Formula, Case, Functional, Remark, ¹¹⁵In NQCC (C_Q) [MHz]
a-In2O3, "In atom (bonded to 5 O; 2.83 Å from the defect) at an O vacancy (charge +2; the missing O was bonded to 3 In; nearest metals In at 2.1 Å, In at 2.2 Å, In at 2.4 Å, In at 2.8 Å and In at 3.3 Å)", LAK on r2SCAN geometries, "such values missed their lab check, which had only other elements; a learned potential made the glass", -164